Relaxed structures from a DFT study of interstitial H near the interface of Al2O3 on Ge(001)

They can include metastable forms and reference structures, such as a clean host or a free molecule. Learned potentials proposed many of the starting structures, and made any amorphous part.

A periodic cell (Al52Ge96H5O90, charge +1), relaxed in r2SCAN:
243
Lattice="11.3521 0 0 0 11.3521 0 0.9681 0.4424 29.8057" pbc="T T T"
O 8.544 8.681 0.086
Ge 2.025 1.967 0.535
Ge 4.368 4.242 0.495
Ge 4.96 10.559 0.479
Ge 7.447 1.395 0.673
Ge 10.579 4.88 0.75
Ge 1.074 6.532 0.83
Ge 7.444 7.412 0.869
Ge 9.87 9.7 0.889
Ge 3.308 0.333 1.923
Ge 5.957 2.926 1.905
Ge 0.272 3.034 1.939
Ge 3.059 5.729 1.997
Ge 5.813 8.784 2.003
Ge 8.84 5.838 2.136
Ge 0.235 8.469 2.081
Ge 8.749 0.057 2.191
Ge 1.739 10.112 3.245
Ge 10.264 1.541 3.398
Ge 7.324 4.386 3.381
Ge 4.457 7.241 3.364
Ge 4.63 1.597 3.511
Ge 1.741 4.293 3.49
Ge 10.184 7.23 3.638
Ge 7.323 9.995 3.555
Ge 0.347 0.131 4.793
Ge 8.788 2.962 4.798
Ge 5.928 5.838 4.797
Ge 3.076 8.678 4.785
Ge 5.971 0.126 4.922
Ge 3.153 2.938 4.923
Ge 0.306 5.744 4.89
Ge 8.763 8.644 4.987
Ge 1.723 1.514 6.301
Ge 7.406 1.557 6.29
Ge 4.55 4.421 6.273
Ge 10.204 4.354 6.266
Ge 1.689 7.24 6.257
Ge 7.337 7.193 6.315
Ge 4.509 10.052 6.259
Ge 10.242 10.103 6.269
Ge 8.831 0.153 7.707
Ge 0.272 2.95 7.682
Ge 5.968 2.987 7.684
Ge 3.123 5.831 7.679
Ge 8.798 5.778 7.688
Ge 0.267 8.644 7.683
Ge 5.929 8.65 7.69
Ge 3.132 11.451 7.709
Ge 4.554 1.544 9.11
Ge 10.232 1.56 9.135
Ge 1.696 4.392 9.094
Ge 7.401 4.372 9.11
Ge 4.528 7.239 9.107
Ge 10.2 7.215 9.118
Ge 1.694 10.049 9.095
Ge 7.378 10.068 9.099
Ge 6.002 0.159 10.545
Ge 3.085 2.934 10.513
Ge 8.8 2.961 10.542
Ge 5.982 5.822 10.469
Ge 11.643 5.809 10.542
Ge 3.092 8.639 10.505
Ge 8.777 8.641 10.534
Ge 11.667 11.488 10.506
Ge 4.555 4.39 11.819
Ge 4.505 10.077 11.874
Ge 10.222 10.108 11.886
Ge 1.682 1.519 12.006
Ge 7.432 1.559 12.018
Ge 10.246 4.345 11.953
Ge 7.343 7.21 11.958
Ge 1.692 7.268 11.974
Ge 5.93 3.041 13.306
Ge 3.17 5.774 13.251
Ge 8.823 5.778 13.325
Ge 5.865 8.669 13.303
Ge 11.618 8.764 13.353
Ge 3.139 11.434 13.392
Ge 8.945 11.508 13.415
Ge 11.551 2.865 13.457
Ge 1.799 4.314 14.639
Ge 7.348 10.091 14.606
Ge 4.651 1.493 14.726
Ge 4.468 7.205 14.747
Ge 10.189 7.303 14.685
Ge 7.444 4.325 14.772
Ge 1.639 10.156 14.912
Ge 10.126 1.62 15.142
Ge 11.763 5.882 15.832
Ge 6.453 0.502 15.982
Ge 6.253 6.059 15.984
Ge 8.558 8.579 16.024
Ge 3.11 2.795 16.096
Ge 2.779 8.365 16.143
Ge 7.947 2.476 16.355
Ge 0.575 0.442 16.56
O 7.452 7.249 16.677
O 1.494 7.068 16.823
H 11.047 5.194 17.007
O 1.779 1.905 17.086
O 6.367 3.122 17.386
O 9.105 9.504 17.376
H 5.951 11.52 17.375
O 3.59 9.124 17.46
O 3.581 3.552 17.647
O 5.778 5.843 17.718
O 8.715 2.342 18.04
O 11.719 11.003 18.082
O 6.487 9.167 18.209
Al 5.253 4.219 18.392
Al 6.612 7.347 18.525
Al 1.865 3.147 18.565
Al 1.004 6.77 18.581
Al 4.787 9.174 18.679
O 1.697 5.1 18.822
Al 7.054 2.411 18.971
O 11.433 3.075 18.964
Al 8.343 9.375 18.977
O 1.285 8.331 19.205
O 5.769 1.305 19.296
O 10.763 6.22 19.326
O 8.145 7.58 19.385
Al 11.705 9.783 19.373
Al 9.89 2.247 19.496
O 5.068 7.672 19.564
O 6.634 3.955 19.74
O 4.376 4.762 19.837
O 10.065 9.178 19.833
O 4.456 10.386 19.927
Al 11.223 4.593 20.02
O 7.706 10.664 20.055
O 2.502 3.009 20.231
Al 6.017 11.283 20.234
O 8.142 1.881 20.317
Al 2.718 4.933 20.336
Al 9.792 7.443 20.312
O 10.312 0.715 20.521
O 9.785 3.749 20.661
O 1.375 10.698 20.694
Al 5.631 4.409 21.134
O 2.971 6.586 21.091
Al 3.104 10.472 21.089
Al 8.642 0.321 21.281
O 1.072 4.975 21.293
Al 4.55 7.489 21.253
Al 11.651 0.454 21.638
Al 8.413 3.131 21.57
O 5.649 6.106 21.711
O 11.177 7.391 21.716
O 8.783 6.969 21.804
Al 2.744 2.395 21.877
Al 1.405 6.627 21.922
O 3.543 9.007 22.033
O 6.19 11.403 22.048
O 3.444 0.629 22.062
O 4.596 3.266 22.076
O 6.248 8.485 22.079
O 0.985 1.903 22.326
O 7.287 4.226 22.335
Al 7.084 6.945 22.27
O 8.808 1.666 22.542
O 8.562 10.332 22.598
Al 10.042 7.097 23.039
Al 6.843 9.857 22.975
Al 4.877 0.573 23.124
O 11.272 10.907 23.142
O 2.591 3.26 23.503
O 1.734 6.737 23.592
Al 4.312 3.452 23.821
Al 3.771 9.012 23.79
Al 9.768 10.239 23.94
Al 0.906 2.698 24.044
O 7.402 6.451 23.954
O 5.121 10.351 24.041
Al 7.124 4.593 24.09
O 10.391 5.779 24.209
O 10.007 8.449 24.166
Al 8.855 1.833 24.252
O 4.819 1.815 24.354
O 10.293 2.877 24.414
O 4.461 7.603 24.427
O 5.316 4.765 24.536
O 7.364 2.758 24.558
O 2.548 10.012 24.648
Al 1.023 10.936 24.555
Al 12.137 5.926 24.71
O 7.199 9.14 24.747
O 8.979 11.544 24.952
O 1.32 1.244 25.06
O 0.863 4.239 25.181
Al 9.945 4.391 25.368
Al 7.638 7.492 25.374
Al 4.905 6.319 25.461
O 11.192 10.078 25.575
O 8.168 4.71 25.656
Al 5.999 10.057 25.694
Al 10.725 8.267 25.923
Al 5.148 1.491 26.11
O 12 6.97 26.132
O 6.539 11.678 26.165
Al 7.304 3.251 26.312
O 9.036 7.701 26.419
Al 3.152 10.141 26.396
O 3.702 0.573 26.483
O 6.351 6.87 26.462
O 2.758 3.102 26.682
O 3.747 5.883 26.729
Al 8.357 11.674 26.67
Al 2.108 1.451 26.781
O 5.676 2.978 26.848
O 4.812 9.568 26.829
O 8.48 2.124 26.89
Al 0.883 3.835 26.962
O 10.424 4.039 27.035
O 2.673 8.511 27.003
O 1.66 10.984 27.234
Al 2.107 6.826 27.287
Al 11.245 10.574 27.44
O 11.913 2.162 27.493
O 7.946 9.958 27.504
O 9.95 11.726 27.525
Al 3.426 4.367 27.647
Al 10.111 2.258 27.749
O 10.758 8.887 27.657
O 1.734 5.091 27.871
Al 9.067 8.573 28.029
H 7.284 10.177 28.179
Al 6.391 6.836 28.271
Al 3.849 8.593 28.436
O 6.167 5.211 28.868
O 8.015 7.402 28.924
H 5.542 10.494 28.909
O 2.584 1.364 28.996
O 2.598 7.269 28.993
O 5.29 7.877 29.027
Al 2.101 11.047 29.012
H 10.958 5.043 29.187
O 11.733 10.803 29.308
O 9.568 2.563 29.409
O 3.92 3.779 29.383
O 3.28 9.925 29.424
O 7.301 0.675 29.672

A periodic cell (Al52Ge96H5O90, net moment 1 μB), relaxed in r2SCAN:
243
Lattice="11.3521 0 0 0 11.3521 0 0.9681 0.4424 29.8057" pbc="T T T"
O 8.512 8.744 0.089
Ge 4.405 4.232 0.496
Ge 7.487 1.446 0.599
Ge 2.076 1.968 0.585
Ge 10.601 4.888 0.74
Ge 1.085 6.554 0.819
Ge 7.409 7.483 0.84
Ge 9.88 9.695 0.88
Ge 3.451 0.251 1.855
Ge 5.994 2.921 1.904
Ge 0.29 3.044 1.959
Ge 3.082 5.731 1.974
Ge 8.736 0.06 2.144
Ge 8.838 5.865 2.104
Ge 0.238 8.464 2.099
Ge 5.765 8.749 2.107
Ge 1.8 10.092 3.209
Ge 10.27 1.522 3.373
Ge 7.359 4.386 3.372
Ge 4.482 7.162 3.424
Ge 4.67 1.565 3.488
Ge 1.763 4.301 3.486
Ge 10.191 7.213 3.639
Ge 7.343 9.988 3.551
Ge 0.382 0.113 4.759
Ge 8.817 2.952 4.792
Ge 5.961 5.776 4.842
Ge 3.095 8.647 4.79
Ge 6.008 0.12 4.93
Ge 3.179 2.915 4.896
Ge 0.329 5.739 4.898
Ge 8.793 8.636 4.996
Ge 1.742 1.502 6.281
Ge 7.435 1.554 6.296
Ge 10.226 4.344 6.266
Ge 4.567 4.371 6.294
Ge 1.705 7.231 6.271
Ge 7.357 7.185 6.319
Ge 4.532 10.037 6.251
Ge 10.281 10.094 6.264
Ge 8.864 0.143 7.704
Ge 0.296 2.937 7.679
Ge 5.992 2.958 7.707
Ge 3.143 5.81 7.682
Ge 8.821 5.768 7.693
Ge 0.288 8.634 7.697
Ge 5.947 8.641 7.694
Ge 3.15 11.44 7.7
Ge 4.57 1.521 9.121
Ge 10.256 1.552 9.137
Ge 1.715 4.378 9.099
Ge 7.42 4.364 9.116
Ge 4.546 7.226 9.108
Ge 10.218 7.206 9.127
Ge 1.716 10.044 9.099
Ge 7.402 10.06 9.098
Ge 3.104 2.921 10.521
Ge 8.821 2.953 10.548
Ge 6.001 5.814 10.476
Ge 11.663 5.797 10.55
Ge 3.113 8.629 10.508
Ge 8.794 8.633 10.541
Ge 11.688 11.481 10.513
Ge 6.022 11.494 10.553
Ge 4.572 4.382 11.826
Ge 4.524 10.064 11.883
Ge 10.239 10.103 11.892
Ge 1.699 1.511 12.016
Ge 7.448 1.551 12.023
Ge 10.264 4.336 11.962
Ge 7.36 7.203 11.965
Ge 1.71 7.261 11.978
Ge 5.946 3.034 13.314
Ge 3.187 5.769 13.259
Ge 8.84 5.772 13.332
Ge 5.881 8.659 13.314
Ge 11.635 8.758 13.357
Ge 3.156 11.423 13.4
Ge 8.963 11.505 13.424
Ge 11.566 2.856 13.468
Ge 1.814 4.308 14.644
Ge 7.365 10.086 14.611
Ge 4.664 1.486 14.733
Ge 10.204 7.3 14.691
Ge 7.461 4.321 14.78
Ge 4.481 7.201 14.76
Ge 1.65 10.152 14.922
Ge 10.134 1.623 15.158
Ge 11.776 5.876 15.837
Ge 6.463 0.49 15.99
Ge 6.272 6.058 15.991
Ge 8.572 8.575 16.033
Ge 3.121 2.79 16.105
Ge 2.785 8.359 16.157
Ge 7.938 2.476 16.381
Ge 0.579 0.441 16.571
O 7.477 7.239 16.678
O 1.502 7.06 16.831
H 11.053 5.183 17.005
O 1.78 1.911 17.091
O 6.385 3.14 17.378
O 9.116 9.502 17.382
H 5.954 11.522 17.384
O 3.594 9.13 17.465
O 3.593 3.553 17.646
O 5.784 5.853 17.72
O 8.713 2.327 18.065
O 11.723 11.001 18.09
O 6.488 9.159 18.195
Al 5.256 4.229 18.396
Al 6.61 7.352 18.545
Al 1.851 3.151 18.572
Al 1.003 6.762 18.594
Al 4.794 9.182 18.687
O 1.696 5.092 18.814
Al 7.058 2.418 18.986
O 11.42 3.063 18.982
Al 8.359 9.375 18.99
O 5.784 1.284 19.225
O 1.284 8.33 19.198
O 10.761 6.211 19.334
O 8.148 7.579 19.392
Al 11.709 9.782 19.389
Al 9.877 2.224 19.54
O 5.069 7.683 19.575
O 6.618 3.963 19.727
O 4.374 4.781 19.827
O 10.072 9.168 19.837
O 4.464 10.399 19.926
Al 11.211 4.582 20.038
O 7.715 10.661 20.048
O 2.502 3.013 20.224
Al 6.031 11.297 20.221
Al 2.72 4.929 20.337
Al 9.795 7.44 20.329
O 8.114 1.895 20.358
O 10.268 0.699 20.554
O 9.78 3.742 20.688
O 1.366 10.703 20.7
Al 5.635 4.432 21.134
O 2.968 6.58 21.086
Al 3.105 10.481 21.09
O 1.07 4.973 21.29
Al 4.538 7.504 21.267
Al 8.551 0.319 21.356
Al 8.422 3.123 21.619
Al 11.624 0.447 21.654
O 5.664 6.13 21.699
O 11.179 7.391 21.721
O 8.787 6.982 21.819
Al 2.732 2.393 21.87
Al 1.409 6.625 21.928
O 3.458 0.658 22.019
O 3.522 8.997 22.006
O 6.274 11.528 21.995
O 4.58 3.303 22.059
O 6.252 8.518 22.108
O 0.97 1.907 22.316
O 7.272 4.218 22.34
Al 7.083 6.985 22.281
O 8.831 1.674 22.587
O 8.507 10.344 22.682
Al 4.917 0.609 23.065
Al 10.05 7.117 23.058
Al 6.769 9.873 23.112
O 11.272 10.894 23.156
O 2.585 3.259 23.491
O 1.732 6.728 23.591
Al 4.306 3.47 23.807
Al 3.859 9.072 23.764
O 5.12 10.384 23.873
Al 0.9 2.713 24.04
O 7.403 6.446 23.951
Al 9.76 10.259 23.982
Al 7.12 4.593 24.1
O 10.4 5.803 24.235
O 10.007 8.465 24.186
O 4.844 1.841 24.312
Al 8.881 1.844 24.302
O 10.307 2.916 24.432
O 4.447 7.605 24.389
O 5.311 4.781 24.524
O 7.386 2.773 24.578
O 2.595 10.029 24.639
Al 1.051 10.916 24.555
Al 12.149 5.943 24.73
O 7.152 9.121 24.834
O 1.324 1.243 25.03
O 9.041 11.576 25.015
O 0.9 4.257 25.181
Al 9.945 4.424 25.396
Al 4.908 6.346 25.441
Al 7.655 7.467 25.376
O 11.23 10.072 25.594
O 8.167 4.731 25.675
Al 10.725 8.261 25.949
Al 5.19 1.489 26.054
O 6.596 0.397 26.189
O 12.037 6.994 26.151
Al 7.323 3.256 26.333
Al 6.442 9.988 26.262
O 3.722 0.604 26.437
O 9.054 7.633 26.42
Al 3.258 10.169 26.363
O 6.35 6.882 26.471
Al 2.118 1.461 26.716
O 2.782 3.112 26.668
O 3.784 5.892 26.735
O 5.675 2.997 26.822
Al 8.411 11.694 26.767
O 8.548 2.171 26.902
Al 0.931 3.87 26.959
O 2.778 8.53 26.962
O 4.9 9.628 26.954
O 10.472 4.094 27.052
O 1.7 11.002 27.228
Al 2.16 6.859 27.287
O 7.932 9.966 27.321
O 11.946 2.188 27.448
Al 11.275 10.572 27.445
Al 3.48 4.358 27.633
O 10.006 11.757 27.605
O 10.713 8.909 27.664
Al 10.168 2.3 27.761
O 1.796 5.11 27.888
Al 8.984 8.664 27.956
Al 6.394 6.813 28.276
Al 3.919 8.657 28.416
H 4.974 0.884 28.539
O 6.248 5.181 28.885
O 7.985 7.468 28.91
O 2.529 7.407 28.989
Al 2.141 11.075 28.995
O 2.517 1.411 29.067
O 5.236 7.769 29.061
H 10.994 5.05 29.172
O 11.797 10.738 29.312
O 7.393 0.862 29.422
O 9.683 2.642 29.439
O 3.963 3.772 29.389
O 3.418 10.043 29.384
H 6.047 10.005 29.38
Ge 5.745 11.467 29.594

A periodic cell (Al52Ge96H5O90, net moment 1 μB), relaxed in r2SCAN:
243
Lattice="11.3521 0 0 0 11.3521 0 0.9681 0.4424 29.8057" pbc="T T T"
O 8.566 8.764 0.038
Ge 5.082 10.61 0.424
Ge 4.426 4.273 0.49
Ge 2.133 2.086 0.62
Ge 7.5 1.472 0.69
Ge 10.631 4.897 0.787
Ge 1.132 6.545 0.839
Ge 7.498 7.47 0.83
Ge 9.975 9.632 0.865
Ge 3.394 0.347 1.879
Ge 5.988 2.96 1.933
Ge 0.342 3.076 1.992
Ge 3.127 5.757 1.999
Ge 5.869 8.825 1.977
Ge 8.88 0.093 2.119
Ge 8.876 5.881 2.121
Ge 0.303 8.454 2.146
Ge 1.813 10.146 3.251
Ge 10.331 1.571 3.414
Ge 7.37 4.424 3.38
Ge 4.513 7.286 3.359
Ge 4.668 1.602 3.514
Ge 1.796 4.347 3.521
Ge 7.411 10.039 3.501
Ge 10.216 7.229 3.668
Ge 0.395 0.138 4.797
Ge 8.814 2.971 4.791
Ge 5.963 5.861 4.795
Ge 3.106 8.681 4.79
Ge 6.035 0.139 4.901
Ge 3.196 2.953 4.926
Ge 0.345 5.764 4.927
Ge 8.8 8.677 4.979
Ge 4.558 10.061 6.242
Ge 1.76 1.53 6.306
Ge 7.441 1.575 6.294
Ge 4.589 4.436 6.276
Ge 10.232 4.356 6.272
Ge 7.371 7.218 6.309
Ge 1.732 7.259 6.283
Ge 10.282 10.12 6.275
Ge 8.854 0.157 7.705
Ge 0.296 2.951 7.692
Ge 5.989 2.99 7.683
Ge 3.147 5.822 7.684
Ge 8.822 5.789 7.684
Ge 0.29 8.651 7.689
Ge 5.954 8.657 7.692
Ge 3.172 11.457 7.702
Ge 4.577 1.552 9.117
Ge 10.252 1.559 9.139
Ge 1.719 4.393 9.104
Ge 7.419 4.378 9.106
Ge 4.548 7.238 9.103
Ge 10.222 7.222 9.123
Ge 1.719 10.059 9.09
Ge 7.4 10.075 9.103
Ge 3.089 2.92 10.517
Ge 8.811 2.96 10.541
Ge 5.992 5.818 10.468
Ge 11.652 5.803 10.543
Ge 3.105 8.635 10.5
Ge 8.785 8.636 10.534
Ge 6.013 11.507 10.546
Ge 11.684 11.485 10.509
Ge 4.561 4.383 11.817
Ge 4.51 10.075 11.873
Ge 10.228 10.107 11.886
Ge 1.686 1.515 12.019
Ge 7.437 1.556 12.018
Ge 10.253 4.34 11.956
Ge 7.348 7.207 11.958
Ge 1.698 7.265 11.971
Ge 3.168 5.764 13.249
Ge 5.931 3.032 13.308
Ge 8.815 5.763 13.318
Ge 5.858 8.655 13.296
Ge 11.618 8.756 13.352
Ge 3.133 11.416 13.393
Ge 8.943 11.501 13.42
Ge 11.538 2.848 13.463
Ge 1.792 4.299 14.632
Ge 7.339 10.077 14.599
Ge 4.644 1.479 14.72
Ge 4.464 7.197 14.746
Ge 10.182 7.289 14.671
Ge 7.456 4.301 14.779
Ge 1.639 10.14 14.92
Ge 10.116 1.609 15.163
Ge 11.743 5.858 15.817
Ge 6.435 0.477 15.981
Ge 6.247 6.038 15.965
Ge 8.547 8.558 16.011
Ge 3.092 2.774 16.09
Ge 2.759 8.336 16.145
Ge 7.931 2.443 16.378
Ge 0.554 0.413 16.567
O 7.448 7.222 16.669
O 1.462 7.042 16.823
H 11.019 5.169 16.99
O 1.753 1.891 17.086
O 6.368 3.118 17.376
O 9.093 9.476 17.37
H 5.901 11.473 17.355
O 3.542 9.094 17.481
O 3.563 3.534 17.636
O 5.749 5.834 17.697
O 8.688 2.296 18.084
O 11.702 10.987 18.099
O 6.46 9.144 18.177
Al 5.231 4.208 18.371
Al 6.587 7.328 18.504
Al 1.821 3.123 18.553
Al 0.957 6.734 18.568
Al 4.767 9.157 18.67
O 1.653 5.064 18.801
Al 7.033 2.414 18.987
O 11.39 3.034 18.983
Al 8.314 9.362 18.962
O 1.228 8.29 19.21
O 5.737 1.309 19.254
O 10.717 6.179 19.325
O 8.112 7.564 19.378
Al 11.669 9.756 19.378
Al 9.852 2.199 19.542
O 5.058 7.662 19.56
O 6.604 3.969 19.712
O 4.346 4.75 19.809
O 10.027 9.157 19.831
O 4.431 10.376 19.913
Al 11.186 4.556 20.029
O 7.671 10.655 20.017
O 2.466 2.994 20.215
Al 5.987 11.289 20.195
Al 2.691 4.91 20.309
Al 9.753 7.423 20.293
O 8.078 1.883 20.379
O 10.232 0.669 20.57
O 9.772 3.704 20.716
O 1.327 10.665 20.714
O 2.947 6.573 21.033
Al 5.605 4.406 21.106
Al 3.074 10.458 21.078
Al 4.515 7.482 21.24
O 1.047 4.968 21.278
Al 8.5 11.657 21.327
Al 11.59 0.406 21.665
Al 8.416 3.083 21.651
O 5.622 6.096 21.695
O 11.153 7.394 21.691
O 8.754 6.966 21.802
Al 2.707 2.37 21.852
Al 1.389 6.638 21.865
O 3.433 0.639 22.005
O 4.553 3.285 22.048
O 3.49 8.98 22.006
O 6.24 11.495 21.976
O 6.198 8.478 22.102
O 0.95 1.861 22.318
O 7.253 4.191 22.337
Al 7.048 6.949 22.256
O 8.804 1.61 22.615
O 8.438 10.3 22.63
Al 4.894 0.601 23.044
Al 10.032 7.104 23.013
Al 6.704 9.847 23.082
O 11.241 10.855 23.199
O 2.564 3.223 23.487
O 1.747 6.722 23.525
Al 4.284 3.452 23.791
Al 3.832 9.07 23.76
O 7.354 6.418 23.931
Al 9.681 10.21 23.869
O 5.094 10.378 23.864
Al 0.882 2.663 24.024
Al 7.089 4.561 24.086
O 9.992 8.462 24.147
O 10.408 5.801 24.187
O 4.862 1.836 24.292
Al 8.89 1.796 24.338
O 10.308 2.884 24.395
O 4.393 7.614 24.434
O 5.274 4.761 24.546
O 7.379 2.734 24.557
Al 0.827 5.897 24.642
Al 1.023 10.878 24.598
O 2.615 10.06 24.658
O 7.103 9.092 24.821
O 1.316 1.216 25.045
O 9.118 11.479 25.021
O 0.864 4.228 25.149
Al 9.966 4.412 25.334
Al 7.603 7.437 25.346
Al 4.873 6.338 25.448
O 8.185 4.707 25.622
O 11.448 9.853 25.713
Al 10.688 8.136 25.869
Al 5.271 1.493 26.025
O 12.051 6.927 26.064
O 6.6 11.655 26.186
Al 7.395 3.23 26.302
Al 6.386 9.898 26.284
O 3.792 0.68 26.443
O 9.021 7.594 26.354
Al 3.266 10.29 26.358
O 6.32 6.876 26.47
Al 2.127 1.513 26.722
O 8.647 2.078 26.719
O 2.753 3.18 26.684
O 3.695 5.985 26.736
Al 8.402 11.584 26.719
O 5.792 2.94 26.843
Al 0.889 3.885 26.939
O 4.77 9.501 26.895
O 10.432 4.107 27.015
O 2.343 8.767 27.139
Al 2.065 6.866 27.297
O 7.928 9.877 27.31
O 1.839 11.124 27.279
O 11.906 2.199 27.422
Al 12.015 9.781 27.458
Al 10.148 2.347 27.736
Al 3.385 4.451 27.672
O 10.78 8.572 27.682
O 9.915 11.686 27.761
O 1.701 5.145 27.884
Al 9.027 8.583 27.928
Al 6.406 6.851 28.288
Al 3.861 8.686 28.496
H 9.787 11.364 28.656
O 6.262 5.226 28.879
O 8.027 7.439 28.902
H 5.645 10.554 28.869
O 2.617 7.339 28.976
O 5.273 7.869 29.032
O 2.517 1.525 29.106
Al 2.218 11.192 29.075
H 11.012 5.04 29.228
O 11.933 10.492 29.221
O 3.958 3.897 29.342
O 9.543 2.667 29.354
O 3.386 10.044 29.478
O 7.421 0.736 29.639
